First-principles data

PET-OMat-S (machine-learned potential) gives SnWSe4 (Pmn21) (remark: doubtful: it includes the strain energy of another functional's geometry) a formation energy per atom of -0.26 eV per atom. PBE gives Nb2AsP (Cm) a formation energy per atom of -0.86 eV per atom.